{"formula": "HfO2 (Pca2₁) doped with Ce at 6.25% of the cation sublattice", "case": "(111) film at 0% biaxial strain, one quasi-random Hf30Ce2O64 cell, uniform polarization reversal with oxygen crossing the cation planes, through Pbcm", "xc": "HSE06 on r2SCAN+rVV10 geometries", "remark": "not checked against measurements", "switching barrier [meV per formula unit]": 195.4}